Simulation summary

ordered Ge₀.₅Si₀.₅O₂ (P-42₁m, #113), neutral Si monovacancy, 24-atom supercell, elemental reference states by DFT (LDA) (remark: doubtful: it includes the strain energy of another functional's geometry) -> defect formation enthalpy ΔH_f 15.03 eV
hexagonal close-packed iridium, neutral B interstitial defect, 36-atom supercell, elemental reference states by RPBE (remark: doubtful: it includes the strain energy of another functional's geometry) -> defect formation enthalpy ΔH_f 1.98 eV